First-principles data

crystal & space group & case & theory & result \\
\hline
Zr3AgAl3Si2 & No. 189 & - & vdW-DF3-opt1 & electronic density of states near the Fermi level (within about 0.2 eV) 0.648 states/eV per atom \\
YPd & No. 63 & +2.4% uniaxial deformation along [010] & HSE03 & electronic density of states near the Fermi level (within about 0.2 eV) 0.613 states/eV per atom; average electron speed at the Fermi level 5.048 10⁵ m/s; uniaxial normal stress (compression negative) 1.682 GPa \\
Zn2Ag2Al & No. 139 & - & LDA (VWN) & electronic density of states near the Fermi level (within about 0.2 eV) 0.290 states/eV per atom \\
BaGa3Al & No. 107 & - & DFT (PBEsol) & electronic density of states near the Fermi level (within about 0.2 eV) 0.298 states/eV per atom; Drude plasma energy ħω_p averaged over directions 4.702 eV; ħω_p,ab 5.133 eV; Drude plasma energy ħω_p along the c axis 3.690 eV; direction-averaged resistivity scaling figure of merit (ρ0λ) 18.06 10⁻¹⁶ Ω m²; ρ0λ within the basal plane 15.48 10⁻¹⁶ Ω m² \\